Calculated properties

According to DFT (PBEsol), Zr2Ag2Tl3Sn (Fmmm) has a Debye temperature Θ_D from the average sound velocity of 232.5 K.